Simulation summary

formula & symmetry & case & method & remark & result \\
\hline
amorphous WO₃ slab with a surface OH density of 4.1 per nm², modeling the native oxide on tungsten & - & reaction O-H* + Hf(NMe2)4 → O-Hf(NMe2)3* + HNMe2 (Hf(NMe2)4 = tetrakis(dimethylamido)hafnium) at a full inhibitor layer of (dimethylamino)trimethylsilane (bound by SiMe3(NMe2) + H* → SiC3H9* + C2H7N; 2.7 per nm²), 1.46 nm² surface unit cell, gas-phase pressure of 10 Pa & transition-state theory on optB88-vdW//r2SCAN+rVV10 & not checked against measurements; a surface atom is drawn up, over an unknown barrier; from a constrained structure, not a true saddle; one patch of a glass that a learned potential made; the true top may be higher; with estimated vibrations & log10 of the net rate per site in s⁻¹ at 150 °C, for this reaction in the absence of competing ones -33.9; log10 of the net rate per site in s⁻¹ at 250 °C, for this reaction in the absence of competing ones -28.4; log10 of the net rate per site in s⁻¹ at 350 °C, for this reaction in the absence of competing ones -24.7 \\
the reaction PO* → O* + P* on Rh(111) & - & - & rev-vdW-DF2 & - & O-P bond length in the transition state (breaking bond) 2.12 angstrom; rigid-slab imaginary frequency at the first-order saddle point, given as a positive number 288 cm-1; net Bader charge of the adsorbate at the transition state -0.38 e; ZPE correction to Ea,fwd -0.04 eV \\
wurtzite ZnO & P6₃mc, No. 186 & Ru atom occupying a Zn lattice site (Ru_Zn), lowest formation energy configuration for each q & r2SCAN & not checked against measurements & (+2/+1) thermodynamic transition level above the valence band edge 0.69 eV; d(ET − EV)/dp, +2/+1 level -14 meV/GPa; pressure coefficient of the depth of the (+2/+1) charge transition level below the conduction band edge 24 meV/GPa \\
free-standing wz-AlN(112̄0) (bulk space group P6_3mc, thickness of 10 cation layers) & - & 3 HF adsorbed on each surface per 27 Å² cell & r2SCAN+rVV10 & not checked against measurements & average bond distance in metal layer 1 counting inward from the surface (mean of top and bottom) 1.829 angstrom; average bond distance in metal layer 2 counting inward from the surface (mean of top and bottom) 1.854 angstrom; average bond distance in metal layer 3 counting inward from the surface (mean of top and bottom) 1.894 angstrom; average bond distance in metal layer 4 counting inward from the surface (mean of top and bottom) 1.886 angstrom; average bond distance in metal layer 5 counting inward from the surface (mean of top and bottom) 1.889 angstrom \\
hydroxylated m-HfO₂(1̄11) (2.3 terminal OH and 2.3 μ-OH per nm²) & - & band of the O-H stretch of hydrogen-bonded OH bonded to two Hf (the 3rd highest in wavenumber of 3 such; one mode per cell) at the reacting site after the step (O)2HfCl2* + H2O → (O)2HfCl(OH)* + HCl (earlier: HfCl4 binds at O-H and loses Cl as HCl, then the grafted group loses Cl as HCl to another O-H), slab model with a cell area of 1.3 nm² & PBEsol & not checked against measurements; the product may have lower forms & IIR per cell (E ⊥ surface) 41 km/mol \\
amorphous In2O3 & - & O atom (bonded to 4 In at 2.06 to 2.27 Å), defect-free, quenched sample 3 & r2SCAN & such values missed their lab check; a learned potential made the glass & ¹⁷O quadrupolar coupling constant C_Q 2.34 MHz; electric field gradient asymmetry parameter 0.66 \\
c-Si & - & substitutional F impurity (F_Si) & r2SCAN & - & number of unpaired spins in charge state +1 0.0; number of unpaired spins in charge state 0 1; number of unpaired spins in charge state -1 0.0; on-site magnetic moment of F in the 0 charge state, integrated over the PAW sphere 0.02 μ_B \\
antipolar orthorhombic (Pbca) ZrO2 with Y on 12.5% of the cation sites and Nb on 12.5% of the cation sites & - & stress-free, one quasi-random Zr24Y4Nb4O64 cell & PBEsol & not checked against measurements & shortest axis of the pseudocubic unit cell 5.034 angstrom; pseudocubic lattice parameter bpc, with apc ≤ bpc ≤ cpc 5.088 angstrom; longest cell edge in the pseudocubic setting 5.252 angstrom \\
gas-phase reaction SnCl3(NiPr2) → SnHCl3 + iPrN=CMe2 & - & - & transition-state theory on CCSD(T)//PBE0-D3(BJ) & not checked against measurements & decadic logarithm of k∞ in s⁻¹ at a temperature of 200 °C -10.9; decadic logarithm of k∞ in s⁻¹ at a temperature of 300 °C -6.7; decadic logarithm of k∞ in s⁻¹ at a temperature of 400 °C -3.7 \\
the transition state of the gas-phase protolysis CoCp(CO)2 + HCOOH → Co(HCOO)(CO)2 + CpH & - & triplet path & ωB97X-D3(BJ) & - & imag. freq. (abs. value) 1344 cm-1; net Hirshfeld charge on the first reactant moiety 0.17 e; net spin population on the first reactant fragment 1.95 \\
H interstitial near the Si(001) interface with Si₄O₅N₂ & - & depth 0.9 Å in Si (interface 1), bonded to 1 N in charge state +1 and to 1 Si in charge state -1 & TASK & one site in one model; shallow levels aren't counted; its depth differs with its charge & equilibrium trap charge state with EF at Ev of Si 1 e; stable charge state with the Fermi level at the conduction band minimum of Si -1 e \\
the aqueous cleavage of the Si-N bond of Si(OH)2F-NHSiH3 (a cluster model of silicon nitride) by water (helped by H3PO4) & - & 3 further explicit waters, etchant at 1 mol/L, an alternative to the lowest path found, associative path & r2SCAN-D4/SMD//B3LYP-D4 & this method missed its lab check; ωB97M-V's Si-N barriers are far below those from measured etch rates & Gibbs free energy barrier at 25 °C (largest rise from the reactants or any preceding minimum) 46.6 kJ mol⁻¹ \\
amorphous InGaZnO_x (In/Ga/Zn molar ratio 3/2/1) & - & O atom (bonded to 4 In; 3.96 Å from the defect) at an O vacancy holding one H (charge -1; as H on metal; the missing O was bonded to 2 In, 1 Ga and 1 Zn; nearest metals Ga at 2.1 Å, In at 2.1 Å, Zn at 2.4 Å, In at 2.5 Å and In at 3.6 Å) & r2SCAN & not checked against measurements; a learned potential made the glass; metals trap two of the electrons, and in HSE06 such forms are almost never as stable as charge +1; includes a lasting rearrangement of the glass; without the cell's charged background, about 0.2 eV higher per unit of positive charge; with the core hole its sign may differ & initial-state oxygen 1s core-electron binding energy minus its mean value in the film without defects -0.25 eV; initial-state ΔBE(O 1s) vs. the same atom without the defect 0.05 eV \\
amorphous In-Ga-O with In:Ga = 1:1 & - & Ga atom (neighbours O at 1.90, 1.92, 1.94 and 1.97 Å; H at 1.68 Å; nearest metal Ga at 3.11 Å; 1.68 Å from the defect) at an O vacancy holding two H (charge 0; as two H on metals; the missing O was bonded to 1 In and 2 Ga; nearest metals Ga at 1.8 Å, In at 2.1 Å, Ga at 2.9 Å, Ga at 3.0 Å and Ga at 3.3 Å) & r2SCAN ΔSCF & not checked against measurements; a learned potential made the glass; includes a lasting rearrangement of the glass & core-electron binding energy shift ΔCEBE of Ga 2p from the Ga mean in the defect-free film -0.43 eV \\
aqueous conversion of [Hf(C4H3O6)(OH)(H2O)3] (capped octahedral, singlet, ligand bound by 1 alcohol O and 2 carboxyl O, protonated at alcohol O) to [Hf(C4H4O6)(OH)2(H2O)] (octahedral, singlet, ligand bound by 1 alcohol OH and 2 carboxyl O, protonated at alcohol O and coordinated alcohol O) & - & balanced by liquid water; ligand, in any protonation state: L-tartrate & PBE0-D3(BJ)/SMD//B3LYP-D4 with no outer waters & not checked against measurements & ΔG° at 25 °C -7.2 kJ mol⁻¹ \\
Si adatom on LaSi₂(101) (ThSi₂ prototype, Si-terminated) & - & ideal bulk-truncated surface & RPBE & the same calculation in r2SCAN missed its lab check on pure metals' adatoms; its lowest form is Si vacancy plus 2 × Si adatom; a lower path may exist; another, rearranged cut of this plane is lower; this ideal face wouldn't be stable in equilibrium & migration barrier along [010] 0.61 eV; hopping barrier along [010] measured from the deepest metastable state on the hop path 0.46 eV; activation energy for migration across [010] 1.59 eV; transition-state energy above the lowest-lying metastable state on the migration path across [010] 1.44 eV \\